Within ωB97X-D3(BJ), the transition state of the gas-phase silylation Ru(acac)2(CO)2 + SiH4 → Ru(SiH3)(acac)(CO)2 + Hacac (singlet path; Hacac: acetylacetone (enol), acac: acetylacetonate) is found to have an absolute value of the imaginary frequency of 871 cm⁻¹, a ruthenium–hydrogen interatomic distance for the additional bond joining the reactants of 1.74 Å, a Mayer bond index of the additional Ru–H bond joining the two reactants of 0.37 and a q$_{Hirshfeld}$ (first reactant fragment) of 0.05 e.
interstitial Li in amorphous Na$_2$Si$_2$O$_5$ (defect charge +1, energetically preferred site of each cell, arithmetic mean over cells) was studied in r²SCAN (remark: a learned potential made the glass), where its electrons lost by Li according to Bader charge analysis equals 0.90 e and its total spin magnetic moment equals 0 μ_B.
Within r2SCAN on r2SCAN+rVV10 geometries, the reaction Si-N + H2O → Si-OH + H-N of one molecule with one Si-N bond in amorphous phase of Si$_2$N$_2$O (one site chosen for a low-lying product: 1.87 Å bond, attacked Si with 1 O and 3 N neighbors, leaving N with 3 Si neighbors, angles to the bond 89° and 153°) (remark: the same calculation in r2SCAN+rVV10 missed its lab check on reaction energies; a learned potential made the glass) is found to have a ΔE$_{rxn}$ (vs. free molecule + empty glass, negative = favourable) of -1.75 eV.
an O vacancy in a stack of monoclinic HfO2(010) between TiN(001) electrodes with 3.7 more O per nm² (4.3 Å from the electrode's outer plane at interface 1, in the monoclinic HfO2, at a site bonded to 4 Hf, 9.4×10¹³ per cm²) was studied in r²SCAN (remark: one site in one model), where its change in the electrode's Bader electron count caused by the defect equals 1.01 and its d$_{min}$(Hf–Hf) across the vacancy equals 3.74 Å.
An F atom (bonded to Ti of the surface) of adsorbed atomic F on clean TiN(100) surface (at a coverage of 0.86/nm²) was studied in PBEsol ΔSCF on r2SCAN+rVV10 geometries (remark: its lab check passed, but had no case like this), where its Fermi-referenced F 1s XPS binding energy calibrated to a single measured peak equals 683.97 eV.
MoCl5 adsorbed on a full inhibitor layer of butylphosphonic acid (bound by BuPO3H2 + OH* → PC4H10O3* + H2O; 3.4 per nm²) on amorphous SiO2 with 4.1 OH per nm² (1.45 nm² cell) was studied in optB88-vdW//r2SCAN+rVV10 (remark: not checked against measurements; one patch of a glass that a learned potential made; the slab has a lower form), where its molecular ΔE$_{ads}$ (negative for binding) equals -0.97 eV.
a substrate-free ZrO$_2$ film 5 cation layers thick, cut parallel to the (-111) plane of the monoclinic P21/c crystal (uncapped, biaxial strain: +3%) was studied in one-shot HSE06 on r2SCAN+rVV10 orbitals and geometries (remark: not checked against measurements; the k-mesh can miss a band edge), where its mean IE of the two faces equals 7.45 eV, its E$_{vac}$ − E$_{CBM}$ averaged over both faces equals 2.27 eV and its calculated band gap (counting any surface states) equals 5.18 eV.
Within PBE0-D3(BJ)/SMD//B3LYP-D4, the aqueous cleavage of the Si-Si bond of SiH2-SiH2 in the ring SiH2(SiH2)3 (a cluster model of amorphous silicon) by water (3 additional explicit water molecules, pure water, direct pathway without an adduct) (remark: this method missed its lab check) is found to have a Gibbs energy of activation at 25 °C taken as the largest increase from the reactants or any preceding minimum of 93.7 kJ/mol and a log10 of the Eyring rate constant per bond (s⁻¹) in pure water at 25 °C of -3.6.